Simulation summary

r2SCAN+rVV10 run on mixed H/Br-terminated Si(110), made from the one-H-per-top-Si-atom surface by replacing 4.8 H per nm² with Br, removal of one surface atom as SiBr4(g), simulation cell with a 1.25 nm² cross-section parallel to the surface (remark: not checked against measurements; an upper bound) finished: minimum removal energy over the sites sampled, any ligands coming from the surface = 5.92 eV